First-principles data

silver indium iodide AgInI₄ (space group I-4), under 3 GPa; HISS+SOC; theoretical smallest valence-to-conduction band gap at the same k-point 2.659 eV
silver indium sulfide AgInS₂ (space group P3m1); DFT-r2SCAN; second-order elastic constant C33 141.2 GPa; second-order elastic constant C44 9.15 GPa; ν (Hill average) 0.388; polycrystalline longitudinal elastic wave velocity vl 4.153 km/s; isotropic aggregate VS 1.779 km/s; elastic Debye temperature θD 214.7 K [experiment: AgInS2 (chalcopyrite, I-42d): Debye temperature 201 K]
TaVRu2 (space group P4/mmm); DFT-HSE06; formation energy -0.36 eV atom⁻¹
In₄S₄TeSe (space group Imm2); PET-OMAD-S (machine-learned potential); average volume per atom 30.8 Å³ per atom
Zn₃MgS₂Te₂ (space group C2), +0.8% strain applied along the [100] axis; PET-OMat-S (machine-learned potential); average volume per atom 25.5 Å³ per atom
Sn4S5Te3 (space group P3m1); r2SCAN+D3(BJ); bulk elastic modulus 31 GPa
Sn2PbSi (space group P3m1); BEEF-vdW; formation energy 0.25 eV atom⁻¹
Hf₂MoAg intermetallic (space group Fm-3m); DFT-PBEsol; mean density of states in a window of roughly ±0.2 eV centred on EF 0.703 states/eV per atom; mean magnitude of the group velocity on the Fermi surface 4.367 10⁵ m/s; G_VRH 57.79 GPa; isotropic Young's modulus in the Voigt–Reuss–Hill (VRH) scheme 154.7 GPa; second-order elastic constant C11 216.5 GPa; second-order elastic constant C12 130.4 GPa